First-principles data

Within r2SCAN+rVV10, SiH4 adsorbed on bare α-Al2O3(0001) (coverage 0.73 per nm², reacted: split into SiH3 (on Al and O) and H (on Al), 1 Si-H bond opened) (remark: not checked against measurements; other products may be lower) is found to have a reactive adsorption energy E_ads vs. gas-phase adsorbate (more negative = stronger binding) of -1.11 eV.

Within r2SCAN+rVV10, Sr-doped polar orthorhombic HfO2 (Pca2₁) with Sr on 3.12% of cation sites and charge-compensating vacancies on 1.56% of O sites ((111) film at -1% biaxial strain, one quasi-random Hf31SrO63 cell) is found to have a volume/cation of 32.97 Å3, an average polar anion displacement relative to the fluorite structure of 0.288 Å and a mean in-plane stress (tensile positive) of -4.0 GPa.

Within harmonic transition-state theory on r2SCAN+rVV10//rev-vdW-DF2, the reaction NH3* → NH2* + H* on Mo(110) precovered with 1.7 (Cp) per nm² (1.75 nm² cell) (remark: the same calculation in rev-vdW-DF2 missed its lab check on clean surfaces' barriers; any barrier to entering the layer is left out) is found to have a decadic logarithm of the reactive sticking coefficient at 300 °C in the absence of blocking by the layer of -0.5.

Within LC-ωPBE-D3(BJ)/SMD//B3LYP-D4 with no outer waters, the aqueous conversion of [Co(HO2)(O2)(H2O)4] (octahedral, quintet, ligand bound by 2 O, protonated at O) to [Co(HO2)(O2)(H2O)3] (octahedral, singlet, ligand bound by 3 O, protonated at O) (balanced by liquid water; ligand, in any protonation state: peroxide) (remark: not checked against measurements; a ligand is largely a radical, so the oxidation state is only formal) is found to have a standard Gibbs energy change at 25 °C of 55.3 kJ mol⁻¹.

Within r2SCAN-D4//ωB97X-D3(BJ), the gas-phase electron–IrFCl2 collision process yielding the IrCl2⁺ fragment ion, a neutral F atom and 2 free electrons (remark: not checked against measurements) is found to have a reaction threshold energy from thermochemistry at 0 K of 13.18 eV.

Within r2SCAN+rVV10, an N atom (in C6H18N3Sn; bonded to 2 C and Sn; one of 3 alike) of reacted Sn(NMe2)4 (split into C6H18N3Sn (on Si) and C2H6N (on Si)) on dimerized Si(100) (2×1) with a monolayer of H, one on each dimer atom (coverage 0.85 per nm²) (remark: other products may be lower) is found to have a N-C bond distance of 1.46 Å, a N-Sn bond distance of 2.07 Å and a height above the topmost non-hydrogen atom of the adsorbate-free surface of 4.0 Å.

An O atom (neighbours In at 2.17 Å (which has 5 O), In at 2.22 Å (5 O), In at 2.28 Å (4 O), In at 2.32 Å (6 O); 3.64 Å from the defect) at an O vacancy (charge 0; the missing O was bonded to 3 In; nearest metals In at 1.5 Å, In at 1.8 Å, In at 3.0 Å, In at 3.6 Å and In at 3.7 Å) in am-In2O3 (1 eV broadening, energy scale calibrated to ZnO's measured peak) was studied in r2SCAN with a full core hole (remark: such values missed their lab check; a learned potential made the glass), where its oxygen K-edge XAS onset (0.25 Mb cross-section threshold) equals 531.49 eV, its O K-edge XAS intensity-weighted average energy (IWAE, 528–548 eV) equals 537.64 eV, its O K-edge NEXAFS peak position (1st of 2) equals 533.4 eV and its O K-edge NEXAFS peak energy (2nd peak out of 2) equals 537.0 eV.

a vanadium atom replacing one tungsten atom in a freestanding 2H-phase WSe2 monolayer biaxially stretched by 4% was studied in rev-vdW-DF2 (remark: a lower bound, as the guest's own compounds aren't counted; not checked against measurements), where its E_form of the neutral defect, W-rich, V reference: bcc bulk equals -0.31 eV and its E_form of the neutral defect, Se-rich, V reference: bcc bulk equals -1.66 eV.